We ran r2SCAN ΔSCF on a Zn atom (neighbours O at 2.06, 2.08, 2.10 and 2.12 Å; H at 1.72 Å; nearest metal Zn at 2.93 Å; 1.72 Å from the defect) at an O vacancy with one H 2.9 Å away (charge -1; as H on metal; the missing O was bonded to 4 Zn; the metals nearest to the vacant site are Zn at 1.5 Å, Zn at 1.6 Å, Zn at 1.8 Å, Zn at 2.3 Å and Zn at 3.2 Å) in amorphous In-Zn oxide (In:Zn = 1:2) (remark: not checked against measurements; a learned potential made the glass; it may ionize in a larger cell; metals trap two of the electrons, and in HSE06 such forms are almost never as stable as charge +1; without the cell's charged background, about 0.2 eV higher per unit of positive charge) and found that its EB(Zn 2p) − ⟨EB(Zn 2p, defect-free film)⟩ is -0.33 eV.

We ran HSE06 ΔSCF on r2SCAN geometries on a Zn atom (neighbours O at 1.92, 1.95, 1.97 and 2.13 Å; nearest metal Zn at 2.69 Å; 2.83 Å from the defect) at interstitial H (charge +1; as a hydroxyl; nearest metals In at 2.7 Å, In at 2.8 Å, Zn at 2.8 Å, In at 2.9 Å and In at 3.1 Å) in a-InZnO (In:Zn = 2:1) (remark: not checked against measurements; a learned potential made the glass; without the cell's charged background, about 0.2 eV higher per unit of positive charge) and found that its EB(Zn 2p) − ⟨EB(Zn 2p, defect-free film)⟩ is 0.45 eV.

We ran HSE06 ΔSCF on a Zn atom (bonded to 4 O at 1.93 to 2.03 Å; 2.7 Å from the defect's centre; 0.3 Å into the amorphous HfO2 from the interface) at an O vacancy (charge +2; 2.0 Å into the amorphous InGaZn4O7 from the interface) in a stack of amorphous HfO2/amorphous InGaZn4O7 heterostructure (remark: atoms' shifts narrowly missed their lab check; one small model of the interface; includes a wider rearrangement of the stack; atoms move off their sites; includes this model's interface dipole) and found that its zinc 2p binding energy minus its average over the interior of the amorphous InGaZn4O7 lacking the defect is 0.30 eV.

We ran HSE06 ΔSCF on r2SCAN geometries on a Zn atom (with a share of the trapped electrons; neighbours O at 1.97, 2.06 and 2.17 Å; nearest metal Zn at 2.51 Å; 3.75 Å from the defect) at interstitial H (charge -1; as a hydroxyl; nearest metals Zn at 2.3 Å, Zn at 2.3 Å, Zn at 2.6 Å, Zn at 2.7 Å and In at 2.8 Å) in amorphous InGaZnO_x (In/Ga/Zn molar ratio 1/3/6) (remark: not checked against measurements; a learned potential made the glass; metals trap two of the electrons, and in HSE06 such forms are almost never as stable as charge +1; without the cell's charged background, about 0.2 eV higher per unit of positive charge) and found that its EB(Zn 2p) − ⟨EB(Zn 2p, defect-free film)⟩ is 0.26 eV.